## Pt5AgP (space group P4/mmm)
r²SCAN, with independent particles results
film's extinction coefficient k at 365 nm: 2.80
film's refractive index n at 365 nm: 2.06

## Sc2SiS (space group R-3m, no. 166)
r²SCAN, with independent particles results
film's extinction coefficient k at 365 nm: 1.84
film's refractive index n at 365 nm: 2.29

## Nb6V3O11 (space group R-3m, no. 166)
r²SCAN+U with the gap of HSE06, with independent particles results
film's extinction coefficient k at 365 nm: 1.67
film's refractive index n at 365 nm: 2.78

## LaY3Sb4 (space group Pm-3m, no. 221)
r²SCAN, with independent particles results
film's extinction coefficient k at 365 nm: 1.97
film's refractive index n at 365 nm: 2.90

## WMo6 (space group R-3m, no. 166)
r²SCAN+D4, with independent particles results
film's extinction coefficient k at 365 nm: 3.34
film's refractive index n at 365 nm: 3.30

## Ba2Ir3O9 (space group I23, no. 197)
r²SCAN, with independent particles results
film's extinction coefficient k at 365 nm: 0.78
film's refractive index n at 365 nm: 2.19

## TiB12 (space group Fm-3m, no. 225)
r²SCAN, with independent particles results
film's extinction coefficient k at 365 nm: 2.13
film's refractive index n at 365 nm: 3.15

## TiTaRe2 (space group P4/mmm)
r²SCAN, with independent particles results
film's extinction coefficient k at 365 nm: 2.72
film's refractive index n at 365 nm: 4.07

## Ni4B3 (space group Pnma, no. 62)
r²SCAN, with independent particles results
film's extinction coefficient k at 365 nm: 2.16
film's refractive index n at 365 nm: 2.28

## NbPtGa (space group F-43m, no. 216)
r²SCAN with the gap of HSE06, with independent particles results
film's extinction coefficient k at 365 nm: 3.82
film's refractive index n at 365 nm: 2.06

## BaSrCu2As2 (space group P-3m1, no. 164)
r²SCAN, with independent particles results
film's extinction coefficient k at 365 nm: 1.72
film's refractive index n at 365 nm: 2.50

## Ag3Ge5As6 (space group I-43m, no. 217)
r²SCAN with the gap of HSE06, with independent particles results
film's extinction coefficient k at 365 nm: 2.67
film's refractive index n at 365 nm: 3.58

## Rh4NbV3O16 (space group P1, no. 1)
r²SCAN+U with the gap of HSE06, with independent particles results
film's extinction coefficient k at 365 nm: 1.59
film's refractive index n at 365 nm: 2.74

## Tc3H (space group R-3c, no. 167)
r²SCAN, with independent particles results
film's extinction coefficient k at 365 nm: 4.62
film's refractive index n at 365 nm: 3.72

## ScSiTe3 (space group R-3, no. 148)
r²SCAN with the gap of HSE06, with independent particles results
film's extinction coefficient k at 365 nm: 1.05
film's refractive index n at 365 nm: 3.48

## ScHf2Ir2PtBiSb2 (space group Imm2, no. 44)
r²SCAN with the gap of HSE06, with independent particles results
film's extinction coefficient k at 365 nm: 2.49
film's refractive index n at 365 nm: 4.11